First-principles data

Mo(110) with half a monolayer of O adsorbed at three-fold hollows in a (2×1) pattern, surface Mo atom (bonded to O and 10 Mo, and to O of the adsorbate; 1.1 Å below the adsorbate-free surface's top heavy atom; one of 2 alike) beside intact adsorbed Hf(OMe)4, coverage 0.89 per nm² by r2SCAN ΔSCF on r2SCAN+rVV10 geometries (remark: its lab check passed, but had no case like this) -> core-level Mo 3d5/2 binding energy (from the Fermi level, calibrated to one measured line) 228.17 eV, core-level Mo 3d5/2 binding-energy shift (relative to the substrate's own line) 0.27 eV, initial-state part of the Mo 3d5/2 shift (relative to the substrate's own line) 0.41 eV, final-state (screening) part of the Mo 3d5/2 shift (relative to the substrate's own line) -0.14 eV
a-SiO₂ between two Mo(110) contacts (1.8 extra O/nm²), Mo atom (bonded to 14 Mo at 2.72 to 3.20 Å; 4.4 Å into the electrode from the electrode's outer plane) in a stack by PBEsol ΔSCF on r2SCAN geometries (remark: atoms' shifts narrowly missed their lab check; one small model of the interface; the stack has a lower, rebuilt form) -> core-level Mo 3d5/2 binding energy (from the Fermi level, calibrated to one measured line) 228.12 eV, core-level Mo 3d binding-energy shift (relative to the mean line inside the electrode) 0.00 eV, initial-state part of the Mo 3d shift (relative to the mean line inside the electrode) 0.00 eV, final-state (screening) part of the Mo 3d shift (relative to the mean line inside the electrode) 0.00 eV